{"compound": "Bi-II", "method": "r2SCAN+rVV10", "ρ [g/cc]": 10.45, "decomposition energy (negative if stable) [meV/atom]": 67, "cohesion energy [eV/atom]": 2.46, "electronic DOS g(E_F) [per eV per atom]": 0.51, "observed": "Bi (A7, R-3m): density = 9.8 g/cm³ (293 K); Bi (R-3m): cohesive energy = 207.1 kJ/mol, or 2.146 eV per atom (enthalpy of atomization at 298 K)"}